Computed values

r2SCAN ΔSCF on r2SCAN+rVV10 geometries run on amorphous SiO2 after drying, with 1.4 free OH/nm² and exposed, strained Si centers, O atom (bonded to C, and to Si of the surface) of intact adsorbed acetic acid, adsorbate coverage of 0.69 per nm² (remark: its lab check passed, but had no case like this; one small patch, and a learned potential made the glass; the surface is metastable, as it has a lower form; at best metastable, as a reacted form is lower) finished: EB(O 1s) (adsorbate-free surface E_vac = 0, calibrated to one experimental line) = 540.07 eV, oxygen 1s core-electron binding energy shift (ΔCEBE) from the same level in the substrate = 1.90 eV, O 1s initial-state shift vs. the substrate line = 1.87 eV, screening component of the substrate-referenced oxygen 1s binding-energy shift = 0.03 eV
HSE06 ΔSCF on r2SCAN+rVV10 geometries run on clean α-Al2O3(0001), surface O atom (bonded to Al, and to Hf of the adsorbate; 2.1 Å above the adsorbate-free surface's top heavy atom) beside the adsorbed product of the step HfCl3* → HfCl2* + Cl* (earlier: HfCl4 dissociates at its bond to Cl), adsorbate coverage of 0.73 per nm² (remark: its lab check passed, but had no case like this; the product may have lower forms) finished: EB(O 1s) (adsorbate-free surface E_vac = 0, calibrated to one experimental line) = 535.57 eV, oxygen 1s core-electron binding energy shift (ΔCEBE) from the same level in the substrate = 0.34 eV
r2SCAN ΔSCF on r2SCAN+rVV10 geometries run on hydroxylated monoclinic HfO2(-111) surface (2.3 terminal OH/nm², 2.3 bridging OH/nm²), O atom (in C5H9O2; bonded to C, and to Hf of the surface; one of 2 alike) of reacted tBuCOOH (split into C5H9O2 (on Hf) and H (on O)), adsorbate coverage of 0.76 per nm² (remark: its lab check passed, but had no case like this; other products may be lower) finished: EB(O 1s) (adsorbate-free surface E_vac = 0, calibrated to one experimental line) = 537.10 eV, oxygen 1s core-electron binding energy shift (ΔCEBE) from the same level in the substrate = 1.90 eV, O 1s initial-state shift vs. the substrate line = 0.92 eV, screening component of the substrate-referenced oxygen 1s binding-energy shift = 0.98 eV